Calculated properties

formula & case & theory & remark & ¹⁷O quadrupolar coupling constant C_Q [MHz] \\
\hline
low-density amorphous InGaZnO$_4$ (5.24 g/cm³) & O atom (bonded to 1 In, 1 Ga and 2 Zn; 2.36 Å from the defect) at an O vacancy (charge 0; the missing O was bonded to 2 Ga and 1 Zn; nearest metals Ga at 1.5 Å, Ga at 1.6 Å, Zn at 1.9 Å, Zn at 3.1 Å and Ga at 3.7 Å) & LAK on r²SCAN geometries & such values missed their lab check; a learned potential made the glass & 2.96 \\